First-principles data

crystal  symmetry  method  interband ε2 at 3 eV  interband ε2 at 5 eV
ZrIrPdZn  I-4m2  r2SCAN  14  11